Calculated properties

According to TM, intermetallic PuZnGa (space group Imma) (remark: doubtful: it includes the strain energy of another functional's geometry) has a formation energy referenced to the Fd-3m phases of PuZn2 and PuGa2 of -29.59 meV atom⁻¹.